Computed values

second intermediate in the aqueous cleavage of the Si-N bond of SiH(NH2)2-NHSiH3 (a cluster model of hydrogen-rich nitride or polysilazane) by H3PO4, 3 further explicit waters, etchant at 1 mol/L, associative path; at this point: adduct; ωB97M-V/SMD//B3LYP-D4; Si-N Wiberg bond order (bond to the leaving group) 0.81; intrinsic atomic orbital charge on the central Si 1.52 e; intrinsic atomic orbital charge on the leaving N -1.18 e; Si-O Wiberg bond order (new bond) 0.65
fifth intermediate in the aqueous cleavage of the Si-N bond of Si(NH2)3-N(SiH3)2 (a cluster model of silicon nitride) by HF with acetic acid, 3 further explicit waters, etchant at 1 mol/L, its parts already together, associative path; at this point: adduct; ωB97M-V/SMD//B3LYP-D4; Si-N Wiberg bond order (bond to the leaving group) 0.43; intrinsic atomic orbital charge on the central Si 1.75 e; intrinsic atomic orbital charge on the leaving N -1.10 e
third transition state in the aqueous cleavage of the Si-N bond of Si(NH2)2F-NHSiH3 (a cluster model of silicon nitride) by water (helped by F⁻), 3 further explicit waters, etchant at 1 mol/L, associative path; at this point: 2 H transfers; ωB97M-V/SMD//B3LYP-D4; Si-N Wiberg bond order (bond to the leaving group) 0.50; intrinsic atomic orbital charge on the central Si 1.81 e; intrinsic atomic orbital charge on the leaving N -1.01 e
the first transition state in the aqueous cleavage of the Si-N bond of Si(OH)3-NH2 (a cluster model of silicon nitride) by water, 6 further explicit waters, in pure water, associative path; at this point: Si-O forms; ωB97M-V/SMD//B3LYP-D4; Si-N Wiberg bond order (bond to the leaving group) 0.46; intrinsic atomic orbital charge on the central Si 1.84 e; intrinsic atomic orbital charge on the leaving N -0.77 e; Si-O Wiberg bond order (forming bond) 0.24
the first intermediate in the aqueous cleavage of the Si-N bond of SiF3-N(SiH3)2 (a cluster model of silicon nitride) by two HF, 3 further explicit waters, etchant at 1 mol/L, its parts already together, associative path; at this point: adduct; ωB97M-V/SMD//B3LYP-D4; Si-N Wiberg bond order (bond to the leaving group) 0.75; intrinsic atomic orbital charge on the central Si 2.00 e; intrinsic atomic orbital charge on the leaving N -1.34 e
TS2 of Si-N scission by H3PO4(aq) (silicon nitride modeled as the cluster Si(NH2)F2-NHSiH3), 3 further explicit waters, etchant at 1 mol/L, associative path; at this point: Si-O forms; ωB97M-V/SMD//B3LYP-D4; Si-N Wiberg bond order (bond to the leaving group) 0.72; intrinsic atomic orbital charge on the central Si 1.89 e; intrinsic atomic orbital charge on the leaving N -1.18 e; Si-O Wiberg bond order (forming bond) 0.09
third transition state in the aqueous cleavage of the Si-N bond of Si(OPO(OH)2)(OH)2-NHSiH3 (a cluster model of nitride in phosphoric acid) by water (helped by H3PO4), 3 further explicit waters, etchant at 1 mol/L, associative path; at this point: Si-N breaks; ωB97M-V/SMD//B3LYP-D4; Si-N Wiberg bond order (bond to the leaving group) 0.17; intrinsic atomic orbital charge on the central Si 1.92 e; intrinsic atomic orbital charge on the leaving N -0.99 e
second intermediate in the aqueous cleavage of the Si-N bond of Si(NH2)3-NHSiH3 (a cluster model of silicon nitride) by NH2OH (by its O), 3 further explicit waters, etchant at 1 mol/L, associative path; at this point: adduct; ωB97M-V/SMD//B3LYP-D4; Si-N Wiberg bond order (bond to the leaving group) 0.54; intrinsic atomic orbital charge on the central Si 1.72 e; intrinsic atomic orbital charge on the leaving N -1.00 e; Si-O Wiberg bond order (new bond) 0.57